Si3N4 layer on the (001) surface of silicon, N atom (bonded to 1 H at 1.01 Å and 2 Si at 1.72 to 1.73 Å; bonded to the added H; 0.4 Å into the amorphous Si3N4 from the interface) at interstitial H (charge 0; spin moment 1 μB; 0.3 Å into the Si from the interface) in a stack by r²SCAN ΔSCF on HSE06 geometries (remark: atoms' shifts narrowly missed their lab check; one small model of the interface; the mean of any spin-split line; the H stays a proton, with its electrons on the stack's own atoms) -> N 1s XPS peak shift toward higher binding energy from the average position inside the amorphous Si3N4 before the defect is introduced -0.20 eV
α-cristobalite SiO2(101) surface with 4.9 single silanol groups/nm², reaction O-Al(OH)(OiPr)* + H2O → O-Al(OH)2* + iPrOH (co-reactant's ligand exchange; following O-H* + AlMe2(OiPr) → O-AlMe(OiPr)* + CH4 and then O-AlMe(OiPr)* + H2O → O-Al(OH)(OiPr)* + CH4; the grafted Al is bonded to one O and one OH of the surface), 1.63 nm² cell by rev-vdW-DF2//r²SCAN+rVV10 (remark: not checked against measurements) -> pre-reaction adsorption energy (negative = energetically favorable) -0.98 eV, reaction energy from separated reactants to separated products 0.16 eV, relative energy of the adsorbed product state before desorption (separated reactants = 0) -0.76 eV, energy required to desorb the gaseous product 0.92 eV